Simulation summary

Ge(111) bearing one Cl per top Ge atom, following adsorption of 9.6 Cl per nm², 1.25 nm² supercell by r²SCAN+rVV10 (remark: a rebuilt layer, which a real surface needn't reach; from a provisional projection) => initial-state average ICOHP of the back bonds to Ge left unbroken, for surface Ge that gains 1 added Cl neighbors -5.23 eV, mean ICOHP per intact Ge–Ge back bond in the modified surface, surface Ge carrying 1 added Cl -5.25 eV